Simulation summary

[hybrid DFT (HSE06)] tetragonal CaLa₄Te₅ [I4/mmm], neutral Vac_{La} defect (site 1 of 2), vs. pure elements, 50 atoms/cell (remark: doubtful: it includes the strain energy of another functional's geometry): ΔE_f = 1.42 eV
[MACE-MPA-0 (machine-learned potential)] rhombohedral VB₃ [R-3m], neutral Va_{V} defect, V-rich environment, 32 atoms per supercell: ΔE_f = 4.11 eV